Computed values

According to r²SCAN+rVV10, SiOF2 in Pbcm has an electron band mass of 0.57 m_e.
According to r²SCAN+U, VNb₂Sr₃O₉ in P-3m1, No. 164 has an electron band mass of 0.71 m_e.
At the r²SCAN+rVV10 level, CdTlBr₂Cl in P4/mmm, No. 123 shows an electron band mass of 0.23 m_e.
According to r²SCAN+rVV10, C₂₄H₂₄MnN₂O₈ in P-1, No. 2 has an electron band mass of 8.00 m_e.
At the DFT (r2SCAN) level, RuMg₂H₆ in Fm-3m, No. 225 shows an electron band mass of 0.69 m_e.
According to r²SCAN+rVV10, KNa2AgBr4 in Cmcm has an electron band mass of 0.39 m_e.
According to DFT (r2SCAN), Nb₆TiCs₂O₁₈ in P-3m1, No. 164 has an electron band mass of 1.40 m_e.
According to r²SCAN+rVV10, GeI₂ in R-3m, No. 166 has an electron band mass of 0.35 m_e.
At the r²SCAN+U level, MnZnMg₁₄O₁₆ in P4/mmm, No. 123 shows an electron band mass of 0.37 m_e.
At the r²SCAN+rVV10 level, CuBi₂SbSe₅ in Cmc2₁, No. 36 shows an electron band mass of 0.25 m_e.
According to r²SCAN+rVV10, C16H8F6O2 in P21/c has an electron band mass of 3.10 m_e.
According to hybrid DFT (HSE06), IrAl₂O₆ in P4₂/mnm, No. 136 has an electron band mass of 2.60 m_e.
At the DFT (r2SCAN) level, RbZn4As3 in R-3m shows an electron band mass of 0.11 m_e.
According to r²SCAN+U+rVV10, NaTlCoCl4 in P21/m has an electron band mass of 23.00 m_e.
At the r²SCAN+rVV10 level, Hg₂AsCl₂ in C2/m, No. 12 shows an electron band mass of 0.30 m_e.
At the r²SCAN+rVV10 level, GeClF₃ in P2₁, No. 4 shows an electron band mass of 0.74 m_e.
According to DFT (r2SCAN), CdAgAsO₄ in Fdd2, No. 43 has an electron band mass of 0.30 m_e.
According to DFT (r2SCAN), TlNb(PO4)2 in C2/m has an electron band mass of 1.70 m_e.
At the r²SCAN+U level, MnBaO₃ in P-6m2, No. 187 shows an electron band mass of 7.00 m_e.
According to r²SCAN+rVV10, TmInSnBr6 in P312 has an electron band mass of 1.20 m_e.
At the r²SCAN+rVV10 level, C₁₉H₁₀ClNO₄ in Cc, No. 9 shows an electron band mass of 6.30 m_e.
According to DFT (r2SCAN), Y(SeO4)Cl in C2/m has an electron band mass of 1.50 m_e.
At the r²SCAN+rVV10 level, C₂₄H₁₆Cd₂N₁₄O₆ in P-1, No. 2 shows an electron band mass of 13.00 m_e.
At the r²SCAN+rVV10 level, Ca₄Sb₂S in I4/mmm, No. 139 shows an electron band mass of 0.36 m_e.
At the r²SCAN+rVV10 level, Ga₃AsTeSe₂ in Cm, No. 8 shows an electron band mass of 0.12 m_e.
According to DFT (r2SCAN), ScBa₂O₃F in P4/nmm, No. 129 has an electron band mass of 0.69 m_e.
According to r²SCAN+rVV10, BaO in P6₃/mmc, No. 194 has an electron band mass of 0.42 m_e. In experiments on BaO (phase not stated), the electron mass is 0.59 m_e (600 K, Hall mobility).
At the DFT (r2SCAN) level, LaSe₂F in C2/m, No. 12 shows an electron band mass of 0.36 m_e.
At the r²SCAN+rVV10 level, RbNpSe2 in R-3m shows an electron band mass of 0.49 m_e.
At the r²SCAN+rVV10 level, SnInTlBr₆ in P312, No. 149 shows an electron band mass of 0.78 m_e.
According to DFT (r2SCAN), WEr₂O₆ in P2/c, No. 13 has an electron band mass of 5.10 m_e.
At the DFT (r2SCAN) level, ZrPdBa₂O₆ in Fm-3m, No. 225 shows an electron band mass of 0.41 m_e.